Calculated properties

| crystal | symmetry | system | functional | remark | result |
|---|---|---|---|---|---|
| m-HfO$_{2}$ | - | sulfur-calcium pair (S$_{O}$–Ca$_{Hf}$) | DFT-HSE06 | the host may rearrange around Ca_Hf–S_O(+6); Ca_Hf–S_O(+6) may not be converged; shallow levels aren't counted | highest charge state in which the defect is stable 6 e |
| h-BN | P6$_{3}$/mmc, no. 194 | vacancy-magnesium pair (Vac$_{B}$–Mg$_{B}$) | DFT-HSE06 | Mg_B–v_B(+1) can rearrange into a lower defect; Mg_B–v_B can rearrange into a lower defect; shallow levels aren't counted | highest charge state in which the defect is stable 1 e |
| wurtzite AlN | P63mc | O on N's site | DFT-HSE06 | shallow levels aren't counted | highest charge state in which the defect is stable 1 e; most negative stable charge state -1 e |
| cuprite Cu$_{2}$O | - | hydrogen-sodium pair (H$_{i}$–Na$_{Cu}$) | DFT-HSE06 | shallow levels aren't counted | highest charge state in which the defect is stable 1 e |